DFT results

At the PBE level, cubic perovskite SrTiO3 (lattice parameters set to BaTiO3 values) shows a lowest ω_opt(Γ) (< 0 if imaginary) of -247.4 cm-1 and an average electronic part of the relative permittivity of 6.514. Experiment gives unstrained SrTiO3 (Pm-3m) an electronic permittivity of 6.2 (square of refractive index).
At the PBEsol level, B2PN (P-4m2, tetragonal) ((001)-plane biaxial strain: -0.8%) shows a strain perpendicular to the (001) plane of 0.376 %.